Simulation summary

sibirskite (CaBO₂(OH)); r2SCAN; stiffness coefficient c46: 13.5 GPa
Y₄Ru₃Cu (P4/mmm); r2SCAN; stiffness coefficient c11: 173 GPa; stiffness coefficient c12: 85.0 GPa; stiffness coefficient c13: 67.2 GPa; stiffness coefficient c33: 183 GPa; stiffness coefficient c44: 40.1 GPa; stiffness coefficient c66: 59.2 GPa
V₂(PO₄)₃ (P2₁/c); r2SCAN+U; stiffness coefficient c46: -8.1 GPa
BaPdPtAl5 (Imm2); r2SCAN; stiffness coefficient c11: 154 GPa; stiffness coefficient c12: 54.5 GPa; stiffness coefficient c13: 29.3 GPa; stiffness coefficient c22: 163 GPa; stiffness coefficient c23: 45.3 GPa; stiffness coefficient c33: 110 GPa
C₂₀H₂₀Cl₂MnN₄O₂ (P1̄); r2SCAN+rVV10; stiffness coefficient c24: 3.5 GPa; stiffness coefficient c25: 3.0 GPa; stiffness coefficient c26: -1.0 GPa; stiffness coefficient c34: 4.9 GPa; stiffness coefficient c35: 4.8 GPa; stiffness coefficient c36: 0.0 GPa
MgCoZn12 (C2/m); r2SCAN; stiffness coefficient c11: 147 GPa; stiffness coefficient c12: 75.2 GPa; stiffness coefficient c13: 65.4 GPa; stiffness coefficient c22: 152 GPa; stiffness coefficient c23: 80.2 GPa; stiffness coefficient c33: 124 GPa
Ru₂ZrGe (Fm3̄m); r2SCAN; stiffness coefficient c11: 386 GPa; stiffness coefficient c12: 141 GPa; stiffness coefficient c44: 97.0 GPa
Ba₂CrO₄ (P2₁/c); r2SCAN+U; stiffness coefficient c11: 90.3 GPa; stiffness coefficient c12: 44.2 GPa; stiffness coefficient c13: 47.4 GPa; stiffness coefficient c22: 157 GPa; stiffness coefficient c23: 48.2 GPa; stiffness coefficient c33: 104 GPa
C10H20MnO12 (P-1); r2SCAN+U+rVV10; stiffness coefficient c11: 38.9 GPa; stiffness coefficient c12: 26.0 GPa; stiffness coefficient c13: 27.3 GPa; stiffness coefficient c22: 36.3 GPa; stiffness coefficient c23: 22.3 GPa; stiffness coefficient c33: 34.1 GPa
BeB₁₂C₂ (R3̄m); r2SCAN; stiffness coefficient c11: 570 GPa; stiffness coefficient c12: 119 GPa; stiffness coefficient c13: 44.1 GPa; stiffness coefficient c33: 519 GPa; stiffness coefficient c44: 121 GPa; stiffness coefficient c14: 5.5 GPa
Y₂Mg₃Ag₂ (C2/m); r2SCAN; stiffness coefficient c11: 83.0 GPa; stiffness coefficient c12: 47.1 GPa; stiffness coefficient c13: 41.2 GPa; stiffness coefficient c22: 88.9 GPa; stiffness coefficient c23: 45.0 GPa; stiffness coefficient c33: 80.0 GPa
C6H8N10O10 (P-1); r2SCAN+rVV10; stiffness coefficient c11: 60.0 GPa; stiffness coefficient c12: 19.6 GPa; stiffness coefficient c13: 27.8 GPa; stiffness coefficient c22: 35.9 GPa; stiffness coefficient c23: 13.5 GPa; stiffness coefficient c33: 31.5 GPa